crystal; case; functional; remark; result
Ti on Hf's site in a stack of orthorhombic Hf0.5Zr0.5O2 between TiN(111) electrodes with 5.6 more O per nm²; 7.7 Å from the electrode's outer plane at interface 1, in the orthorhombic Hf0.5Zr0.5O2, at a site bonded to 7 O, 6.3×10¹³ per cm²; LAK; "one site in one model; not checked against measurements"; formation energy at the electrode's Fermi level (against hcp Ti and hcp Hf) 0.69 eV
N vacancy in a TiN(001)/amorphous HfO2/TiN(001) stack; in the electrode, 4.2 Å from interface 1, coordinated by 6 Ti, 8.6×10¹³ cm⁻²; hybrid DFT (HSE06); "one site in one model; not checked against measurements"; E_f(EF,electrode) relative to molecular N2 2.48 eV
O-for-N substitution in the TaN(001)/a-HfO2/TaN(001) stack; at interface 1 in the electrode's terminating plane, bound to 1 Hf + 5 Ta, defect density 8.0×10¹³ per cm²; DFT (PBEsol); "one site in one model; not checked against measurements"; ΔEf at the gate-electrode Fermi level, O2 and N2 molecules as references -0.83 eV
O on N's site in a stack of amorphous ZrO2 between TiN(001) electrodes with 5.2 more O per nm²; at interface 1, in the electrode monolayer next to the oxide, with 5 Ti–defect bonds, 8.6×10¹³ cm⁻²; DFT (PBEsol); "one site in one model; not checked against measurements"; ΔEf at the gate-electrode Fermi level, O2 and N2 molecules as references -2.54 eV
interstitial F atom in a stack of amorphous Al2O3 between two W(110) electrodes, with 6.2 excess O atoms per nm²; 1.8 Å from the outermost electrode layer at interface 1, areal density 8.8×10¹³ cm⁻²; LAK; "one site in one model; not checked against measurements"; E_f(EF,electrode) relative to molecular F2 -4.33 eV
Mo vacancy in a stack of amorphous Al2O3 between Mo(110) electrodes with 6.2 more O per nm²; at interface 1 in the electrode's terminating plane, bound to 6 Mo + 3 O, defect density 8.9×10¹³ per cm²; LAK; "one site in one model; not checked against measurements"; formation energy at the electrode's Fermi level (against bcc Mo) 1.22 eV
V_O in an W(110)/a-HfO2/W(110) stack with 6.2 extra O atoms per nm²; distance to the outermost electrode plane 1.5 Å, interface 1, neighbours: 1 Hf, 2 W, sheet density 8.8×10¹³ cm⁻²; DFT (PBEsol); "one site in one model; not checked against measurements"; "E_f(EF,electrode) relative to molecular O2 4.16 eV; oxygen scavenging energy of this site, with the O ending as an interstitial in the electrode interior (negative = favorable) 4.02 eV; ΔE(O: this site → nearer interface), negative if favorable 0.17 eV"
H_int in a W/o-Hf0.5Zr0.5O2/W capacitor with (001)-oriented electrodes; 1.5 Å from the outermost electrode layer at interface 2, areal density 7.5×10¹³ cm⁻²; LAK; "one site in one model; not checked against measurements"; E_f(EF,electrode) relative to molecular H2 -0.85 eV